Computed values

## cubic antiperovskite BiSr₃N, Sr-site vacancy
r2SCAN+rVV10 with HSE06 band edges results
remark: further charges may be stable
(+/-) level relative to the valence band maximum: 0.02 eV
(+/-) level's depth below the conduction band minimum: 0.90 eV
(-/2-) level relative to the valence band maximum: 0.02 eV
(-/2-) level's depth below the conduction band minimum: 0.90 eV